First-principles data

## monoclinic HfO<sub>2</sub>, Al on the Hf site neighboring a F interstitial, charge -1, spin 1/2, about C1 symmetry, nucleus: F with 3 Hf at 2.12 to 2.66 Å and 3 O at 2.36 to 2.42 Å, part of the defect, 2.36 Å from the atom with the most spin
DFT-HSE06 results
remark: this charge is never the stable one; in a test radical the isotropic part was over 25% off the all-electron value
principal fluorine-19 hyperfine coupling closest to zero: -2.19 MHz
principal value of A(¹⁹F) with the second-largest magnitude: -8.20 MHz
principal value of A(¹⁹F) with the largest magnitude: -13.8 MHz
core spin-polarization component of the ¹⁹F isotropic HFCC: -1.16 MHz

## In-Zn-O in the amorphous phase (In:Zn at. ratio 1:5), O atom (neighbours Zn at 1.92 Å (which has 5 O), Zn at 1.93 Å (4 O), Zn at 1.95 Å (4 O), Zn at 2.06 Å (5 O)), defect-free, melt-quenched sample 1
DFT-r2SCAN results
remark: not checked against measurements; a learned potential made the glass
initial-state chemical shift of the O 1s binding energy from its mean in the defect-free film: -0.63 eV

## one Ir atom on free-standing pristine monolayer 1T-ZrS2
HSE06+rVV10 on r²SCAN+rVV10 geometries results
remark: the same calculation in r2SCAN+rVV10 missed its lab check
binding energy at the most stable site, relative to the free atom (positive = bound): 5.13 eV

## La,Ge-codoped polar orthorhombic (Pca2_1) ZrO<sub>2</sub> with La on 6.25% and Ge on 3.12% of the cation sites and compensating vacancies on 1.56% of the O sites, 0 GPa, one Zr<sub>29</sub>La<sub>2</sub>GeO<sub>63</sub> quasirandom supercell, spatially uniform +P to −P switching, tetragonal pathway
DFT-PBEsol results
remark: the same calculation in r2SCAN+rVV10 missed its lab check; probably an upper bound; real films switch at far lower fields
intrinsic switching field from the maximum slope of the energy path, forward: 8.0 MV/cm
E<sub>c</sub> (intrinsic, max. path slope, backward): 6.4 MV/cm

## gaseous MoFCl2⁻, quintet, anion of: dichlorofluoromolybdenum
ωB97X-D3(BJ) results
ZPVE: 0.088 eV

## substrate-free film of 5 cation planes cut parallel to (110) from a halite-type MgO crystal (Fm-3m), without adsorbed species
HSE06 on r²SCAN+rVV10 geometries results
remark: not checked against measurements; the k-mesh can miss a band edge
ionization energy averaged over both surfaces: 5.45 eV
electron affinity averaged over both surfaces: 2.12 eV
calculated energy band gap (counting any surface states): 3.3 eV

## In-Ga-O in the amorphous phase (In:Ga at. ratio 2:1), Ga atom (bonded to 5 O; 3.67 Å from the defect) at an O vacancy holding one H (charge +1; as H on metal; the missing O was bonded to 3 In and 1 Ga; nearest metals In at 2.1 Å, Ga at 2.1 Å, In at 2.4 Å, In at 2.6 Å and In at 3.3 Å)
LAK on r²SCAN geometries results
remark: such values missed their lab check; a learned potential made the glass
⁷¹Ga quadrupolar coupling constant C_Q: -13.8 MHz

## gaseous TiCpH, name: (cyclopentadienyl)hydridotitanium
r²SCAN-D4//ωB97X-D3(BJ) results
remark: not checked against measurements
IP_vert: 6.59 eV
adiabatic ionization energy: 6.54 eV
EA (vertical): 0.44 eV

## In-Zn-O in the amorphous phase (In:Zn at. ratio 1:2), Zn atom (bonded to 4 O at 1.97 to 2.05 Å), defect-free, melt-quenched sample 1
LAK on r²SCAN geometries results
remark: such values missed their lab check; a learned potential made the glass
⁶⁷Zn C_Q: 17.2 MHz

## SiHCl2 adsorbed on Si-terminated tetragonal MoSi2(112) precovered with 12.1 O per nm², 1.24 nm² cell
rev-vdW-DF2 results
remark: the surface itself rearranges; the layer has a lower arrangement that the search missed; may include a further rebuilding of the surface
net charge of the adsorbed species by Bader analysis: -0.22 e
work-function difference between the surface with and without the adsorbate: -0.03 eV
highest-frequency harmonic mode of the adsorbate: 2194 cm-1

## TiO<sub>2</sub> in the rutile structure with Al on 2 of the Ti sites and F on 2 of the O sites in 8 formula units, stress-free Cm structure, most stable atomic arrangement found
r²SCAN+rVV10 results
remark: not checked against measurements
calculated energy band gap: 2.6 eV

## amorphous In-Ga-Zn oxide (In:Ga:Zn = 1:3:6), Zn atom (neighbours O at 1.91, 1.94 and 2.08 Å; nearest metal Zn at 3.00 Å; 1.86 Å from the defect) at an O vacancy (charge +1; the missing O was bonded to 1 In, 1 Ga and 2 Zn; nearest metals Zn at 1.8 Å, Zn at 1.9 Å, Ga at 2.3 Å, In at 2.5 Å and Zn at 2.8 Å)
DFT-r2SCAN results
remark: a learned potential made the glass; this form is never the stable one in HSE06
spin-up minus spin-down s-electron count in the atomic PAW sphere: 0.054 electrons
spin-up minus spin-down p occupancy of the atom's PAW sphere: 0.049 electrons
net spin of d character in the atom's projector augmented-wave sphere: 0.004 electrons

## reaction MoO2(acac)2* + O* → MoO2(acac)* + CH3C(O)2CHC(CH3)O* on Mo(321), acac: acetylacetonate
optB88-vdW//rev-vdW-DF2 results
remark: the same calculation in rev-vdW-DF2 missed its lab check; the barrier may be far too high, as the path may not begin at the reactant's lowest pose; only an estimate, as no saddle converged
activation barrier with respect to the separately adsorbed reactants: 2.02 eV

## gaseous NiBr2, name: nickel dibromide
binary-encounter-Bethe (BEB) theory on Hartree-Fock orbitals with an ωB97M-V threshold results
remark: not checked against measurements; Hartree-Fock's electronic state may differ from DFT's
total ionization cross section at an incident electron energy of 100 eV: 9.94 Å²
total ionization cross section at an incident electron energy of 200 eV: 7.80 Å²
total ionization cross section at an incident electron energy of 500 eV: 4.66 Å²
total ionization cross section at an incident electron energy of 1000 eV: 2.88 Å²

## a single Co adatom on Si(111), with one H on each top Si atom, including any reaction with the surface
HSE06+D3(BJ)//r²SCAN+rVV10 results
remark: the same calculation in r2SCAN+rVV10 missed its lab check; an atom lies within the surface; it reacts with the surface, and a lower structure may well be missing
adatom binding energy E<sub>b</sub>, free-atom reference (positive = bound): 2.20 eV

## CCNH on the Ni/Si-terminated (111) surface of NiSi
rev-vdW-DF2 results
minimum bond length from adsorbed-species carbon to surface silicon: 1.87 angstrom
minimum bond length from adsorbed-species carbon to surface nickel: 2.08 angstrom
minimum bond length from adsorbed-species nitrogen to surface silicon: 1.83 angstrom
minimum bond length from adsorbed-species nitrogen to surface nickel: 2.08 angstrom
C-C bond length of the adsorbed species: 1.41 angstrom
C–N bond distance in the adsorbate: 1.47 angstrom